[r2SCAN] CaMgAl in Imma: volume = 24.3 Å3/atom
[HSE06] Tl2LaYSe4 in P2/m: calculated Eg^dir = 2.00 eV, calculated electronic band gap Eg with SOC included = 1.76 eV, calculated direct band gap with SOC = 1.96 eV
[r2SCAN] Y5RuSn2 in Pnma: mean Bader charge on yttrium atoms = 1.44 e, mean Bader charge on ruthenium atoms = -2.78 e, mean Bader charge on tin atoms = -2.21 e
[r2SCAN+rVV10] RuS3Cl8 in P-1: volume = 24.3 Å3/atom